According to DFT (r2SCAN), a Si dangling bond (backed by two Si and one O) near the interface of HfO2 on Si(001) (0.6 Å into the Si from interface 2, the lower (001) face of Si against HfO2, total charge 0, reaction: among the atoms of Si-F + H2O, a step that breaks Si-F, Hf-O, O-Hf, Hf-O and O-H and forms Si-O, O-Hf, O-H, Hf-F and Hf-O) (remark: one path at one site in one model; an end point may not be fully relaxed; the products have a lower arrangement; not checked against measurements) has a FS energy vs. lone neutral passivated center and H2O(g) of 0.34 eV. According to HSE06 on r2SCAN geometries, an In atom (bonded to 5 O; 3.63 Å from the defect) at interstitial H (charge -1; as H on metal; nearest metals In at 1.8 Å, In at 2.3 Å, In at 2.5 Å, In at 3.1 Å and In at 3.1 Å) in In-Zn-O in the amorphous phase (In:Zn at. ratio 5:1) (remark: such values missed their lab check, which had only other elements; a learned potential made the glass; usually not the lowest form at this charge; includes a lasting rearrangement of the glass) has a ¹¹⁵In C_Q of -191 MHz. According to DFT (r2SCAN), the complex formed by an In substitutional on Zn and an Al substitutional on Zn in ZnSe (net charge 0 e) (remark: such values missed their lab check, which had only other elements) has a defect-induced change in the 3d binding energy of one selenium atom 4.6 Å from the center of the defect (initial-state model, relative to the perfect crystal) of 0.17 eV, a defect-induced change in the 2p binding energy of one zinc atom 4.7 Å from the center of the defect (initial-state model, relative to the perfect crystal) of 0.11 eV, an initial-state Zn 2p core-level binding-energy shift relative to the perfect crystal, averaged over 2 atoms 5.0 Å from the defect center of -0.14 eV and a defect-induced change in the 2p binding energy of one zinc atom 5.4 Å from the center of the defect (initial-state model, relative to the perfect crystal) of -0.14 eV. According to transition-state theory with Eckart tunneling on PW6B95-D3(BJ)//ωB97X-D3(BJ), the gas-phase conversion of Si(OCH3)4 to SiI(OCH3)3 via protonolysis by HI with release of CH3OH (remark: the same calculation in ωB97M-V missed its lab check on rates) has a log₁₀[k∞(100 °C)/(cm³ molec⁻¹ s⁻¹)] of -25.0, a log₁₀[k∞(200 °C)/(cm³ molec⁻¹ s⁻¹)] of -22.6, a log₁₀[k∞(300 °C)/(cm³ molec⁻¹ s⁻¹)] of -21.0 and a log₁₀[k∞(400 °C)/(cm³ molec⁻¹ s⁻¹)] of -19.9.